Simulation summary

Calculations on the reaction Ru(EtCp)(dmpd)* → Ru(EtCp)* + dmpd* on Ru(0001) precovered with 0.6 (EtCp) per nm² (1.59 nm² cell, dmpd: 2,4-dimethylpentadienyl) with harmonic transition-state theory on r²SCAN+rVV10//rev-vdW-DF2 (remark: the same calculation in rev-vdW-DF2 missed its lab check on clean surfaces' barriers; only an estimate, as no saddle converged; may be too fast, as any rise to the separated fragments isn't counted) yield a log10 of the rate constant of the forward reaction in s⁻¹ at 200 °C of 6.8, a log10 of the rate constant of the forward reaction in s⁻¹ at 300 °C of 8.3 and a log10 of the rate constant of the forward reaction in s⁻¹ at 400 °C of 9.3.